Calculated properties

According to HSE06@PBE, SrCd2As2 (P-3m1) (+2.4% biaxial strain in the (0001) plane) has a calculated smallest direct gap of 0.632 eV.

At the DFT (PBE) level, Ti5Ge3 (P6_3/mcm, hexagonal) (uniaxially strained by -3% along [1-100]) shows a density of states within about 0.4 eV of the Fermi level of 0.723 states/eV per atom.

At the DFT (r2SCAN) level, Sn3SiO8 (P2/m, monoclinic) shows a shortest distance from Si to its first shell of neighbours of 1.733 Å and a longest distance from Si to its first shell of neighbours of 1.924 Å.

According to DFT (PBE), RuCoPtSi6 (Imm2, orthorhombic) (-0.75% (100) biaxial strain) has a density of states within about 0.2 eV of the Fermi level of 0.230 states/eV per atom, an energy relative to the unstrained cell of 1.482 meV/atom and a mean in-plane stress, positive in tension of -2.013 GPa.

According to PBE+rVV10L, a nanosheet of NbWS4 has a density of states within about 0.2 eV of the Fermi level of 0.455 states/eV per atom.

At the PET-OMat-S (machine-learned potential) level, TaCu (P-6m2, hexagonal) shows a bulk modulus of 161 GPa.

According to HSE06@PBE, Ga4B3P7 (Cm, monoclinic) (uniaxially strained by -1.5% along [001]) has a calculated band gap of 1.4 eV.

According to HSE03, AlB3As4 (Imm2, orthorhombic) has a calculated band gap of 0.0 eV.

According to DFT (PBEsol), Ta2O5 (Pmm2, orthorhombic) has a lattice constant a of 3.834 Å, a lattice constant b of 7.310 Å, a lattice constant c of 6.188 Å, a density of 8.461 g/cm³, a mean distance to the nearest neighbour of 1.934 Å and a shortest distance from Ta to its first shell of neighbours of 1.921 Å. When Ta2O5 (β, orthorhombic) is measured, the density is 8.18 g/cm³.

According to DFT (PBE), Ba2ZrTiO6 (P4mm, tetragonal) (-3.6% equibiaxial strain in (001), other strain components zero) has a mean distance to the nearest neighbour of 2.143 Å, a shortest distance from Zr to its first shell of neighbours of 2.008 Å and a longest distance from Zr to its first shell of neighbours of 2.261 Å.

According to PET-OMAD-S (machine-learned potential), GeBiSb3Te7 (P3m1, trigonal) (remark: doubtful: it includes the strain energy of another functional's geometry) has a formation energy of -0.1 eV/atom.

According to hybrid DFT (HSE06), ScGa2AlO6 (Cm) has a calculated band gap of 5.1 eV.

At the SCAN level, Hf2Sn2PtSe10 (P3m1, trigonal) shows a calculated smallest direct gap of 1.213 eV.

According to DFT (PBEsol), Fe3Sb (Pm-3m) has a density of 9.013 g/cm³, a mean distance to the nearest neighbour of 2.661 Å, a lattice constant a of 3.763 Å and a mean distance from the Fe site to its 12 nearest neighbours of 2.661 Å.

According to DFT (r2SCAN), a nanosheet of SnSe2 (biaxial in-plane strain ε = +2.4%) has an ionization potential of 6.6 eV.

According to DFT (LDA), YAlO3 (R-3c) (remark: doubtful: it includes the strain energy of another functional's geometry) has an energy relative to the Pm-3m structure of -103.2 meV/atom.

At the DFT (PBEsol) level, CeTi2Ga2Sb (P4mm, tetragonal) (at 2 GPa) shows a magnetic moment of 0.1 μB/atom.

According to rVV10, SnHf2MoS8 (P3m1, trigonal) (at 8 GPa) has a density of states within about 0.4 eV of the Fermi level of 0.207 states/eV per atom.

At the DFT (PBEsol) level, Ni2Cu2N (P4/mmm, tetragonal) shows a formation energy of 0.2 eV/atom.

At the rigid-ion Morse (force field) level, GeSiO4 (Imm2, orthorhombic) shows a volume of 9 Å³/atom.

According to PBE+D3(BJ), Hf5S7Se3 (P3m1, trigonal) has a lattice constant a of 3.638 Å, a lattice constant c of 29.34 Å, a density of 6.685 g/cm³ and a mean distance to the nearest neighbour of 2.575 Å.

At the PET-OMAD-S+D3(BJ) (machine-learned potential) level, PbSnO2 (P4/nmm) (-1.6% biaxial strain in the (001) plane) shows a lowest optical phonon at the zone centre (negative if imaginary) of 46.39 cm⁻¹.

At the DFT (PBEsol) level, InAl4P2As3 (R3m, rhombohedral) shows a calculated smallest direct gap of 1.128 eV.

According to DFT (PBEsol), PdNiSi2 (Pmn2_1, orthorhombic) (-1.2% (010) biaxial strain) has a volume of 13 Å³/atom.

According to PET-OMat-S (machine-learned potential), W2MoSi6 (C2/m) has a bulk modulus of 211 GPa.

At the DFT (PBEsol) level, Ga4PN3 (P-43m) (-1% biaxial strain in the (111) plane) shows a calculated band gap of 0.0 eV.

According to DFT (r2SCAN), Si5C3Ge2 (I-4m2, tetragonal) (-3% (001) biaxial strain) has a calculated band gap of 0.0 eV.

At the HSE06+D3(BJ) level, MgZnSi2O6 (C2/c) (+0.75% shear strain between [100] and [010]) (remark: doubtful: the cell may not be fully relaxed) shows a calculated band gap of 6.0 eV.

According to PET-MAD-S 1.6 (machine-learned potential), HfAgGe (I4/mmm, tetragonal) has an elastic constant C44 of 41.16 GPa, a Poisson's ratio (Hill average) of 0.310, a longitudinal speed of sound in a polycrystal of 4.281 km/s, a transverse speed of sound in a polycrystal of 2.246 km/s and an elastic Debye temperature of 285.7 K.

At the DFT (LDA) level, Ge2VBiS5 (P3m1) (at 3 GPa) shows a largest spin moment on one atom of 2.351 μB.

At the PBE+U level, Rb4CuNiF8 (I4/mcm, tetragonal) shows a volume of 18 Å³/atom.

At the DFT (r2SCAN) level, Ca3SiSe (P3m1, trigonal) shows a lattice constant a of 4.701 Å, a lattice constant c of 7.516 Å, a density of 2.623 g/cm³ and a mean distance to the nearest neighbour of 2.966 Å.